Calculated properties

low-density amorphous structure of InGaZnO4 at 4.75 grams per cubic centimetre, 96 O atoms, undefected host, quenched structure no. 3; r²SCAN (remark: such values missed their lab check; a learned potential made the glass); avg. ¹⁷O QCC magnitude (C_Q, all sites) 4.35 MHz; average magnitude of C_Q(¹⁷O) for the 70 O atoms bonded to 3 metals 4.93 MHz; average magnitude of C_Q(¹⁷O) for the 26 O atoms bonded to 4 metals 2.81 MHz